1. Cu(111) (clean surface), Cl atom (bonded to 3 Cu of the surface; one of 3 alike) of reacted AsCl3 (split into As (on Cu) and 3 × Cl (on Cu)), adsorbed at a surface density of 1.14 × 10¹⁴ per cm²: r²SCAN ΔSCF on r²SCAN+rVV10 geometries (remark: not checked against measurements; other products may be lower) core-level Cl 2p3/2 binding-energy shift (relative to Cl bonded to As in gaseous AsCl3, after adding the adsorbate-free surface's work function) -2.87 eV, initial-state part of the Cl 2p3/2 shift (relative to Cl bonded to As in gaseous AsCl3, after adding the adsorbate-free surface's work function) -0.10 eV, final-state (screening) part of the Cl 2p3/2 shift (relative to Cl bonded to As in gaseous AsCl3, after adding the adsorbate-free surface's work function) -2.77 eV
2. a-SiO$_{2}$ with OH coverage of 4.1 nm⁻², Cl atom (in BCl2; bonded to B; one of 2 alike) of the adsorbed product of the step O-H* + BCl3 → O-BCl2* + HCl, adsorbed at a surface density of 0.69 × 10¹⁴ per cm²: r²SCAN ΔSCF on r²SCAN+rVV10 geometries (remark: not checked against measurements; one small patch, and a learned potential made the glass; the surface is metastable, as it has a lower form; the product may have lower forms) core-level Cl 2p3/2 binding-energy shift (relative to Cl bonded to B in gaseous BCl3) -0.75 eV, initial-state part of the Cl 2p3/2 shift (relative to Cl bonded to B in gaseous BCl3) -0.20 eV, final-state (screening) part of the Cl 2p3/2 shift (relative to Cl bonded to B in gaseous BCl3) -0.55 eV
3. hydroxylated (-111) surface of monoclinic HfO$_{2}$ with 2.3 terminal and 2.3 bridging OH groups per nm², Cl atom (in C3H7Cl2Si; bonded to Si, and to Hf of the surface) of reacted Si(nPr)Cl3 (split into C3H7Cl2Si (on Hf and O) and Cl (on Hf)), adsorbed at a surface density of 0.76 × 10¹⁴ per cm²: HSE06 ΔSCF on r²SCAN+rVV10 geometries (remark: not checked against measurements; other products may be lower) core-level Cl 2p3/2 binding-energy shift (relative to Cl bonded to Si in gaseous Si(nPr)Cl3) -1.11 eV
4. (100)-oriented Si$_{0.5}$Ge$_{0.5}$ with a bare surface (tilted dimers, p(2×2) superstructure), Cl atom (in ClMoO2; bonded to Mo) of reacted MoO2Cl2 (split into ClMoO2 (on Ge and Si) and Cl (on Si)), adsorbed at a surface density of 0.82 × 10¹⁴ per cm²: HSE06 ΔSCF on r²SCAN+rVV10 geometries (remark: not checked against measurements; one random arrangement of the alloy; other products may be lower; less sure, as electrons probably drifted into a level that the hole pulls down) core-level Cl 2p3/2 binding-energy shift (relative to Cl bonded to Mo in gaseous MoO2Cl2) -2.59 eV
5. adsorbate-free (111) surface of CoSi$_{2}$ with Si/Co/Si as its top three atomic layers, Cl atom (bonded to Ta, and to Si of the surface; one of 2 alike) of intact adsorbed TaCl5, adsorbed at a surface density of 0.91 × 10¹⁴ per cm²: PBEsol ΔSCF on r²SCAN+rVV10 geometries (remark: not checked against measurements; at best metastable, as a reacted form is lower) core-level Cl 2p3/2 binding-energy shift (relative to Cl bonded to Ta in gaseous TaCl5, 2.32 Å from its heavy neighbour, after adding the adsorbate-free surface's work function) -1.38 eV
6. clean Si(100)-p(2×2) with buckled dimers, Cl atom (bonded to Si of the surface; one of 3 alike) of reacted NbCl5 (split into Cl2Nb (on Si) and 3 × Cl (on Si)), adsorbed at a surface density of 0.85 × 10¹⁴ per cm²: r²SCAN ΔSCF on r²SCAN+rVV10 geometries (remark: not checked against measurements; other products may be lower) core-level Cl 2p3/2 binding-energy shift (relative to Cl bonded to Nb in gaseous NbCl5, the mean over its unlike such atoms) -1.92 eV, initial-state part of the Cl 2p3/2 shift (relative to Cl bonded to Nb in gaseous NbCl5, the mean over its unlike such atoms) -0.55 eV, final-state (screening) part of the Cl 2p3/2 shift (relative to Cl bonded to Nb in gaseous NbCl5, the mean over its unlike such atoms) -1.37 eV
7. Ru(0001) (clean surface), Cl atom (in Cl3W; bonded to W) of reacted WCl5 (split into Cl3W (on Ru) and 2 × Cl (on Ru)), adsorbed at a surface density of 0.99 × 10¹⁴ per cm²: RPBE ΔSCF on r²SCAN+rVV10 geometries (remark: not checked against measurements; other products may be lower) core-level Cl 2p3/2 binding-energy shift (relative to Cl bonded to H in gaseous HCl, after adding the adsorbate-free surface's work function) -4.64 eV
8. bare β-Si3N4(0001), Cl atom (bonded to Zr) of intact adsorbed ZrCl4, coverage 0.67 per nm²: HSE06 ΔSCF on r²SCAN+rVV10 geometries (remark: not checked against measurements; the surface is metastable, as it has a lower form) core-level Cl 2p3/2 binding-energy shift (relative to Cl bonded to Zr in gaseous ZrCl4) -2.27 eV
9. O-covered Mo(110) (0.50 ML, threefold sites, 2×1), Cl atom (in Cl3Ti; bonded to Ti, and to Mo of the surface) of the adsorbed product of the step TiCl4 → TiCl3* + Cl*, adsorbed at a surface density of 0.89 × 10¹⁴ per cm²: r²SCAN ΔSCF on r²SCAN+rVV10 geometries (remark: not checked against measurements; the product may have lower forms) core-level Cl 2p3/2 binding-energy shift (relative to Cl bonded to Ti in gaseous TiCl4, after adding the adsorbate-free surface's work function) -2.16 eV, initial-state part of the Cl 2p3/2 shift (relative to Cl bonded to Ti in gaseous TiCl4, after adding the adsorbate-free surface's work function) 0.29 eV, final-state (screening) part of the Cl 2p3/2 shift (relative to Cl bonded to Ti in gaseous TiCl4, after adding the adsorbate-free surface's work function) -2.45 eV
10. Ir(111), with a quarter layer of O in fcc hollows (2×2), Cl atom (bonded to Si; one of 5 alike) of intact adsorbed Si2Cl6, coverage 0.98 per nm²: r²SCAN ΔSCF on r²SCAN+rVV10 geometries (remark: not checked against measurements; at best metastable, as a reacted form is lower; a charge-transfer final state, so the main line may lie higher) core-level Cl 2p3/2 binding-energy shift (relative to Cl bonded to Si in gaseous Si2Cl6, after adding the adsorbate-free surface's work function) -0.88 eV, final-state (screening) part of the Cl 2p3/2 shift (relative to Cl bonded to Si in gaseous Si2Cl6, after adding the adsorbate-free surface's work function) -1.36 eV
11. W(110) (clean surface), Cl atom (in Cl2HSi; bonded to Si, and to W of the surface) of reacted SiHCl3 (split into Cl2HSi (on W) and Cl (on W)), adsorbed at a surface density of 0.88 × 10¹⁴ per cm²: r²SCAN ΔSCF on r²SCAN+rVV10 geometries (remark: not checked against measurements; other products may be lower) core-level Cl 2p3/2 binding-energy shift (relative to Cl bonded to Si in gaseous SiHCl3, after adding the adsorbate-free surface's work function) -2.99 eV, initial-state part of the Cl 2p3/2 shift (relative to Cl bonded to Si in gaseous SiHCl3, after adding the adsorbate-free surface's work function) 0.06 eV, final-state (screening) part of the Cl 2p3/2 shift (relative to Cl bonded to Si in gaseous SiHCl3, after adding the adsorbate-free surface's work function) -3.05 eV
12. bare Rh(111), Cl atom (bonded to 3 Rh of the surface) of reacted SiMe2Cl2 (split into C2H6ClSi (on Rh) and Cl (on Rh)), coverage 1.01 per nm²: RPBE ΔSCF on r²SCAN+rVV10 geometries (remark: not checked against measurements; other products may be lower) core-level Cl 2p3/2 binding-energy shift (relative to Cl bonded to Si in gaseous SiMe2Cl2, after adding the adsorbate-free surface's work function) -2.05 eV
13. OH-terminated m-ZrO$_{2}$(-111) (4.5 bridging OH nm⁻²), Cl atom (bonded to Zr of the surface) of reacted Cl2 (split into Cl (on Zr) and ClHO (with OH from the slab, on Zr)), adsorbed at a surface density of 0.75 × 10¹⁴ per cm²: HSE06 ΔSCF on r²SCAN+rVV10 geometries (remark: not checked against measurements; other products may be lower) core-level Cl 2p3/2 binding-energy shift (relative to Cl bonded to Cl in gaseous Cl2) -5.31 eV
14. hydroxylated cubic bixbyite In$_{2}$O$_{3}$(111) (3.4 bridging OH/nm²), Cl atom (in ClMoO2; bonded to Mo) of the adsorbed product of the step O-H* + MoO2Cl2 → O-MoO2Cl* + HCl, adsorbed at a surface density of 0.56 × 10¹⁴ per cm²: r²SCAN ΔSCF on r²SCAN+rVV10 geometries (remark: not checked against measurements; the product may have lower forms) core-level Cl 2p3/2 binding-energy shift (relative to Cl bonded to Mo in gaseous MoO2Cl2) -1.86 eV, initial-state part of the Cl 2p3/2 shift (relative to Cl bonded to Mo in gaseous MoO2Cl2) -0.85 eV, final-state (screening) part of the Cl 2p3/2 shift (relative to Cl bonded to Mo in gaseous MoO2Cl2) -1.01 eV
15. (0001) face of AlN with three quarters of its outermost aluminum atoms bound to NH$_{2}$ and the remainder to NH$_{3}$, Cl atom (bonded to Mo; one of 2 alike) of intact adsorbed MoO2Cl2, adsorbed at a surface density of 1.00 × 10¹⁴ per cm²: PBEsol ΔSCF on r²SCAN+rVV10 geometries (remark: not checked against measurements; the slab has an unscreened polarization field; less sure, as electrons probably drifted into a level that the hole pulls down) core-level Cl 2p3/2 binding-energy shift (relative to Cl bonded to Mo in gaseous MoO2Cl2) -3.69 eV
16. a-Al$_{2}$O$_{3}$ (7.2 F/nm²), Cl atom (bonded to Hf; one of 4 alike) of intact adsorbed HfCl4, adsorbed at a surface density of 0.90 × 10¹⁴ per cm²: HSE06 ΔSCF on r²SCAN+rVV10 geometries (remark: not checked against measurements; one small patch, and a learned potential made the glass; the surface is metastable, as it has a lower form; at best metastable, as a reacted form is lower) core-level Cl 2p3/2 binding-energy shift (relative to Cl bonded to Hf in gaseous HfCl4) -1.55 eV
17. TiN(111) with a complete O monolayer at the would-be N positions and 1/3 ML of H bound to O, Cl atom (bonded to Mo; accepting an H bond from O; one of 3 alike) of intact adsorbed MoCl5, adsorbed at a surface density of 1.08 × 10¹⁴ per cm²: r²SCAN ΔSCF on r²SCAN+rVV10 geometries (remark: not checked against measurements; an idealized termination; may be in another magnetic state; a bond of the surface opens) core-level Cl 2p3/2 binding-energy shift (relative to Cl bonded to H in gaseous HCl, after adding the adsorbate-free surface's work function) -6.32 eV, initial-state part of the Cl 2p3/2 shift (relative to Cl bonded to H in gaseous HCl, after adding the adsorbate-free surface's work function) -2.06 eV, final-state (screening) part of the Cl 2p3/2 shift (relative to Cl bonded to H in gaseous HCl, after adding the adsorbate-free surface's work function) -4.26 eV
18. Co(0001) (clean surface), Cl atom (in Cl2Si; bonded to Si, and to Co of the surface) of reacted SiHCl3 (split into Cl2Si (on Co), H (on Co) and Cl (on Co)), adsorbed at a surface density of 1.19 × 10¹⁴ per cm²: PBEsol ΔSCF on r²SCAN+rVV10 geometries (remark: not checked against measurements; other products may be lower) core-level Cl 2p3/2 binding-energy shift (relative to Cl bonded to Si in gaseous SiHCl3, after adding the adsorbate-free surface's work function) -2.68 eV
19. bare (010) surface of NiSi (space group Pnma, b < a and b < c), Cl atom (bonded to Si, and to Ni of the surface; one of 2 alike) of intact adsorbed SiH2Cl2, adsorbed at a surface density of 0.89 × 10¹⁴ per cm²: r²SCAN ΔSCF on r²SCAN+rVV10 geometries (remark: not checked against measurements; the thin slab distorts; the surface is metastable, as it has a lower form; at best metastable, as a reacted form is lower) core-level Cl 2p3/2 binding-energy shift (relative to Cl bonded to Si in gaseous SiH2Cl2, after adding the adsorbate-free surface's work function) -3.17 eV, initial-state part of the Cl 2p3/2 shift (relative to Cl bonded to Si in gaseous SiH2Cl2, after adding the adsorbate-free surface's work function) -0.16 eV, final-state (screening) part of the Cl 2p3/2 shift (relative to Cl bonded to Si in gaseous SiH2Cl2, after adding the adsorbate-free surface's work function) -3.01 eV
20. clean RuAl(110) surface, Cl atom (bonded to Al and 2 Ru of the surface) of reacted AlCl3 (split into AlCl2 (on Ru) and Cl (on Al and Ru)), adsorbed at a surface density of 1.00 × 10¹⁴ per cm²: PBEsol ΔSCF on r²SCAN+rVV10 geometries (remark: not checked against measurements; other products may be lower) core-level Cl 2p3/2 binding-energy shift (relative to Cl bonded to Al in gaseous AlCl3, after adding the adsorbate-free surface's work function) -2.69 eV